Calculated properties

Compound; Symmetry; Theory; Result; measured
trigonal Mg5CaSb2As2; P-3m1; HSE06; computed minimum direct band gap 1.33 eV; -
tetragonal BaI2; P4/nmm; HSE06; "computed minimum direct band gap 4.15 eV; theoretical density 4.83 g/cm3; E_compound − E_competing phases 62 meV per atom"; BaI2 (C23, Pnma): density 5.15 g/cm³
TlF; Fm-3m; HSE06; computed minimum direct band gap 3.06 eV; -
orthorhombic Al2CsOF5; Imma; HSE06; "computed minimum direct band gap 6.43 eV; theoretical density 4.12 g/cm3"; -
AlGeSe; R-3m; HSE06+D3; "computed minimum direct band gap 1.55 eV; theoretical density 4.23 g/cm3; E_compound − E_competing phases 15 meV per atom"; -
orthorhombic TlHClF; Ima2; r2SCAN; computed minimum direct band gap 3.32 eV; -
tetragonal ZnAc2O4; I4/mmm; HSE06; "computed minimum direct band gap 4.36 eV; theoretical density 9.36 g/cm3; E_compound − E_competing phases 53 meV per atom"; -
monoclinic Sr4SiI4; C2/m; HSE06; computed minimum direct band gap 1.03 eV; -